Formula; Space group; Method; Remark; Result
Ta2MoB2; P4/mbm; r2SCAN meta-GGA; -; ΔHf -0.77 eV atom⁻¹
RbAuI3; C2/m; r2SCAN+rVV10, averaged at 300 K; -; ⟨mh*⟩ 0.42 m0
Ca₂HfTaN₄; R3̄m, no. 166; linear response in PBEsol; -; λe-ph 0.90
YP₁₂I₃; P2₁/m, no. 11; HSE06 hybrid DFT; -; theoretical lowest direct bandgap 0.49 eV
Pb3TiO6; P4bm; r2SCAN meta-GGA; -; "clamped-ion dielectric permittivity ε(∞) 5.78; frequency of the lowest Γ-point optical mode 33 cm⁻¹; maximum zone-center phonon frequency with LO-TO splitting 846 cm⁻¹; average polar-mode frequency ⟨ω⟩ 69 cm⁻¹"
grumiplucite (Bi₂HgS₄); -; HSE06 with spin-orbit coupling; -; "Eg,dir − Eg (HSE06+SOC) 0.00 eV; HSE06 band gap reduction due to spin-orbit coupling 0.35 eV"
Th3P2N2; R-3m; r2SCAN meta-GGA; -; magnetic moment per atom 0.00 μ_B/atom
Sr₂Rh₅B₄; Fmmm, no. 69; r2SCAN, for the best-conducting or the mean polarisation; above a zero of ε1 at 0.84 eV that is too damped to count; lowest plasmon energy ħω_p (highest-conductivity or averaged polarization) 12.97 eV